DFT results

Q: What does TASK give for CSe2 in P42/mnm (at 1.5 gigapascals)?
A: The computed minimum direct band gap is 2.520 eV.

Q: What does PBE0 give for Cd2Zn2S2SeTe in Aem2?
A: The median of the energy distribution of optical transitions is 6.885 eV.

Q: What does LDA give for CdZnTe2 in Pna21 (remark: doubtful: it includes the strain energy of another functional's geometry)?
A: The formation energy is -0.25 eV atom⁻¹.

Q: What does TM give for C4H10Se in P1?
A: The computed minimum direct band gap is 3.623 eV.

Task: estimate the PBEsol result for In2B3N5 in I-4m2 (remark: without LO-TO splitting).
Answer: top zone-centre optical mode 1021 1/cm

Q: What does DD-r2SCANH give for C10H10O4S2 in P-1 (at 8 GPa)?
A: The computed minimum direct band gap is 4.759 eV.

Q: What does PBEsol give for Mn4HfTi3 in Fmmm?
A: The ρ is 8.350 g cm⁻³, the mean nearest-neighbour distance is 2.570 Å, the a is 6.001 Å, the length of lattice vector b is 8.497 Å, the cell length c is 16.91 Å and the Hf-site bond length averaged over the 8 nearest neighbours is 2.606 Å.

Task: estimate the PBEsol result for BaSr2Bi2O6 in I4/mmm (remark: doubtful).
Answer: average electronic part of the relative permittivity 6.213 and static refractive index n(0) averaged over directions 2.493

Task: estimate the SevenNet-l3i5 (machine-learned potential) result for Ni2Fe2Mn3 in R3m.
Answer: cell volume per atom 10.5 A^3/atom

Task: estimate the r2SCAN result for BiIn5Cu2Ni2 in P3m1 (fixed Ni2Ag2In5Bi cell).
Answer: computed energy band gap 0.00 eV

Q: What does HSE06 give for Nb3W2Mo3 in Immm (-2% biaxial strain in the (001) plane)?
A: The computed energy band gap is 0.00 eV.

Q: What does DSH give for CaB2S4 in Cccm?
A: The computed minimum direct band gap is 3.874 eV.

Q: What does HSE06+D3(BJ) give for XeN2O4F2 in P-1?
A: The computed energy band gap is 4.42 eV.

Q: What does HSE06 give for InNaAs in C2/m (biaxially strained by +1% in the (001) plane)?
A: The computed energy band gap is 0.00 eV.

Task: estimate the WC result for Zn2CdMg2S5 in I-4m2.
Answer: elastic constant C13 62.77 GPa, elastic constant C33 88.20 GPa, elastic constant C44 29.05 GPa, isotropic Poisson ratio (VRH) 0.362, polycrystalline longitudinal sound velocity 5.357 km/s and polycrystalline transverse sound velocity 2.489 km/s

Task: estimate the HSE06 result for Cd5Be2Se2Te5 in R3m.
Answer: computed minimum direct band gap 1.418 eV

Q: What does PBEsol give for Sn4Hg4PNAs6 in P1?
A: The ρ is 7.098 g cm⁻³, the mean nearest-neighbour distance is 2.455 Å, the a is 7.120 Å, the length of lattice vector b is 7.237 Å and the cell length c is 8.443 Å.

Q: What does BEEF-vdW give for Ru3Ir2Co2 in R-3m (remark: doubtful: it includes the strain energy of another functional's geometry)?
A: The formation energy is 0.14 eV atom⁻¹.

Q: What does WC give for InBiO3 in Pnma (remark: doubtful: it includes the strain energy of another functional's geometry)?
A: The formation energy is -1.41 eV atom⁻¹.

Task: estimate the PBEsol result for Co5MgBaP2 in P4/mmm.
Answer: magnetization M 0.34 Bohr magnetons per atom

Task: estimate the HSE06 result for Pb2RuCaO6 in R-3.
Answer: magnetization M 0.20 Bohr magnetons per atom

Task: estimate the r2SCAN result for Al3In2As3Sb2 in Imm2.
Answer: cell volume per atom 27.5 A^3/atom

Q: What does HSE06 give for Al2LuYO6 in P-3m1?
A: The computed minimum direct band gap is 5.689 eV.

Task: estimate the MS2 result for MgIn2SnO6 in P-3m1.
Answer: electron band mass 0.15 m_e